Simulation summary

| Compound | Space group | System | Method | Result |
|---|---|---|---|---|
| RuO$_2$ | #12 | - | MS0 | electronic DOS in a window of about ±0.2 eV centered on the Fermi energy 0.484 states/eV per atom |
| NbMoGa$_6$ | #123 | on the lattice of NbMoAl6 | OFR2 | electronic DOS in a window of about ±0.2 eV centered on the Fermi energy 0.250 states/eV per atom; spin polarization near E$_F$ 55.03 %; maximum atom-resolved spin moment 0.714 Bohr magnetons |